{"formula": "tantalum vanadium oxide Ta₂VO₆", "sg": "Cm, no. 8", "xc": "MACE-MPA-0 (machine-learned potential)", "elastic Debye temperature θ_D [K]": 442.0}
{"formula": "PbSe2", "sg": "I4/mcm", "case": "N substituting for Se, 1 in 16", "xc": "r2SCAN", "a [Å]": 6.372, "unit cell dimension c [Å]": 7.796, "mean distance between the dopant and the closest atom [Å]": 1.901, "ΔV/V (per-atom volumes) [%]": -3.360}
{"formula": "Ta-Ru-Pt compound Ta₅Ru₆Pt", "sg": "Immm, no. 71", "case": "(001) face, 19.0 Å thick film", "xc": "r2SCAN", "DOS near E_F (about ±0.2 eV) [states/eV per atom]": 0.566}
{"formula": "antiferrodistortive strontium titanium oxide", "case": "Ni_Ti defect, on 1 of 8 sublattice sites", "xc": "r2SCAN", "a [Å]": 5.501, "unit cell dimension c [Å]": 7.799, "average of the 6 shortest interatomic distances from the doping site [Å]": 1.902, "ΔV/V (per-atom volumes) [%]": -1.485}
{"formula": "nickel monosilicide (NiSi)", "sg": "P4/mmm, no. 123", "case": "(101) face, 10.1 Å thick film", "xc": "r2SCAN", "mean NN distance [Å]": 2.399, "geometric slab thickness excluding atomic radii [Å]": 8.259, "closest atom–atom distance [Å]": 2.357}
{"formula": "CdPSSe₂", "sg": "C2/m, no. 12", "case": "2D form, 1L", "xc": "HSE06+D3", "VBM depth below vacuum [eV]": 6.40}
{"formula": "MgZn4", "sg": "C2/m", "xc": "PBEsol", "DOS near E_F (about ±0.4 eV) [states/eV per atom]": 0.307}
{"formula": "Mg-Y-Rh compound MgY₃Rh₈", "sg": "Cm, no. 8", "xc": "r2SCAN", "a [Å]": 9.120, "lattice constant b [Å]": 5.265, "unit cell dimension c [Å]": 9.110}
{"formula": "barium strontium sulfide Ba₂SrS₃", "sg": "P3̄m1, no. 164", "case": "(101̄0) face, 15.2 Å thick film", "xc": "HLE17", "computed E_gap [eV]": 1.97}
{"formula": "TiMnCu4Ga2", "sg": "P4/mmm", "case": "Ag substituting for Ti, 1 in 4", "xc": "r2SCAN", "a [Å]": 4.235, "unit cell dimension c [Å]": 5.902, "average of the 14 shortest interatomic distances from the doping site [Å]": 2.784, "ΔV/V (per-atom volumes) [%]": 0.708}
{"formula": "SrAgGa6", "sg": "P4/mmm", "xc": "r2SCAN+SOC", "V/N [Å^3/atom]": 20.2}
{"formula": "niobium tungsten selenide Nb₃WSe₈", "sg": "Cm, no. 8", "case": "2D form, 1L", "xc": "PET-MAD-S 1.6 (machine-learned potential)", "remark": "doubtful: it includes the strain energy of another functional's geometry", "heat of formation [eV atom⁻¹]": -0.88}
{"formula": "lanthanum palladium phosphide La₂Pd₄P₃", "sg": "I4̄m2, no. 119", "case": "(100) face, 4.2 Å thick film", "xc": "PBEsol", "computed E_gap [eV]": 0.00}
{"formula": "V4MoMn5", "sg": "P4/mmm", "xc": "HISS", "computed E_gap [eV]": 0.00}
{"formula": "titanium platinum silicide TiPtSi", "sg": "Pnma, no. 62", "case": "Nb_Ti defect, on 1 of 8 sublattice sites", "xc": "r2SCAN+SOC", "energy of substitution [eV]": 0.61}
{"formula": "calcium yttrium sulfide CaYS₂", "sg": "R3̄m, no. 166", "case": "Ta_Ca defect, on 1 of 7 sublattice sites", "xc": "r2SCAN", "a [Å]": 3.925, "unit cell dimension c [Å]": 19.22, "average of the 6 shortest interatomic distances from the doping site [Å]": 2.722, "ΔV/V (per-atom volumes) [%]": -2.297}
{"formula": "Y-Zn-In compound Y₂ZnIn", "case": "film with its surfaces parallel to the (110) planes, thickness ~10 Å, Al replacing the outermost In atoms", "xc": "LDA", "computed E_gap [eV]": 0.00}
{"formula": "Hf-Cu-Al compound HfCu₂Al", "sg": "P6₃/mmc, no. 194", "case": "Sn_Al defect, on 1 of 8 sublattice sites", "xc": "vdW-DF3-opt1", "remark": "doubtful: it includes the strain energy of another functional's geometry", "energy of substitution [eV]": 0.43}
{"formula": "Mn-Co-Ni compound MnCoNi₆", "sg": "C2/m, no. 12", "case": "Co_Mn (q = 0) defect, 32-atom supercell", "xc": "HSE06", "DOS near E_F (about ±0.4 eV) [states/eV per atom]": 0.263, "spin polarisation near the Fermi level [%]": -20.48, "largest single-site spin moment (m_max) [Bohr magnetons]": 3.936}
{"formula": "titanium mercury bromide Ti₂HgBr₄", "sg": "C2/m, no. 12", "case": "V_Br (q = 0) defect (site 2 of 2), 28-atom supercell", "xc": "HLE17", "remark": "doubtful", "net μ_spin per cell [Bohr magnetons]": 5, "largest single-site spin moment (m_max) [Bohr magnetons]": 1.730}
{"formula": "Mn-Co-Ga compound MnCo₅Ga₄", "sg": "P4/mmm, no. 123", "case": "(110) face, 8.0 Å thick film", "xc": "BEEF-vdW", "total magnetic moment per atom [μB/atom]": 0.46}
{"formula": "indium tin antimonide InSnSb", "sg": "P6₃mc, no. 186", "case": "(112̄0) face, 6.4 Å thick film", "xc": "HSE06", "remark": "doubtful: it includes the strain energy of another functional's geometry", "γ_surf [J/m^2]": 0.26}
{"formula": "Hf2PtNiSi2", "sg": "R3m", "case": "Ag substituting for Pt, 1 in 4", "xc": "PET-OMat-S (machine-learned potential)", "energy of substitution [eV]": 3.07}
{"formula": "AlB2-type chromium diboride", "sg": "P6/mmm, no. 191", "case": "(112̄0) face, 7.4 Å thick film", "xc": "BLYP", "DOS near E_F (about ±0.2 eV) [states/eV per atom]": 0.582, "spin polarisation near the Fermi level [%]": -10.24, "largest single-site spin moment (m_max) [Bohr magnetons]": 0.563}